First-principles data

SrCa3SiGeO8 [C2] by DFT-PBEsol => formation energy per atom -2.9 eV/atom
CdMnSe2 [Pmm2] by DFT-HSE06 (remark: not the ground state) => formation energy per atom -0.9 eV/atom
CrMo2Ir6Zn3 [Cmmm] by optB86b-vdW (remark: doubtful: it includes the strain energy of another functional's geometry) => formation energy per atom -0.3 eV/atom
Hf3Fe2CoPt6 [C2/m] by DFT-PBEsol (remark: doubtful: it relaxed to a cell whose proportions differ from the given one's by over 8%) => formation energy per atom -0.8 eV/atom
ScMoN3 [Pmc21] by DFT-PBEsol => formation energy per atom -0.9 eV/atom
AlSc3O6 [R3] by DFT-PBEsol => formation energy per atom -3.4 eV/atom
BaRhAg2 [R3m] by SCAN (remark: doubtful: it includes the strain energy of another functional's geometry) => formation energy per atom -0.1 eV/atom
TaPt6Al [P4/mmm] by DFT-PBEsol => formation energy per atom -0.7 eV/atom
SnP (tin monophosphide) [C2/m] by SCAN+rVV10 => formation energy per atom 0.1 eV/atom
CaLuGaSi [Amm2] by PET-MAD-S 1.6 (machine-learned potential) => formation energy per atom -0.6 eV/atom
CoGe2 [I4/mcm] by DFT-PBEsol => formation energy per atom -0.2 eV/atom
Cs4Na2PAs [P-6m2] by DFT-PBEsol => formation energy per atom -0.3 eV/atom
Hf4SnPN2 [P-6m2] by MACE-MPA-0 (machine-learned potential) => formation energy per atom -1.2 eV/atom
BiSb3Te4S2 [Pm] by HSE06+D3(BJ) => formation energy per atom -0.2 eV/atom
BaSr2CaO4 [Cmmm] by TPSS => formation energy per atom -2.8 eV/atom
Ag3Mg2BiO6 [C2/m] by DFT-PBEsol => formation energy per atom -1.3 eV/atom
SnZn3Te4 [P-43m] by DFT-r2SCAN => formation energy per atom -0.3 eV/atom
Y3PdMg2 [P4/mmm] by DFT-PBEsol => formation energy per atom -0.4 eV/atom
Pt2AgAu [P2/m] by DFT (LDA) => formation energy per atom 0.0 eV/atom
Ge4C [R3m] by optB88-vdW => formation energy per atom 0.5 eV/atom
FrLiCuPo2 [I-4m2] by DFT-PBEsol => formation energy per atom -0.4 eV/atom
CsNaIn2Si2 [P4mm] by vdW-DF2 => formation energy per atom 0.1 eV/atom
MgLaCu2Zn2 [P-3m1] by DFT-PBEsol => formation energy per atom -0.2 eV/atom
MgCd4O5 [I4/m] by r²SCAN+rVV10 (remark: doubtful: it includes the strain energy of another functional's geometry) => formation energy per atom -1.6 eV/atom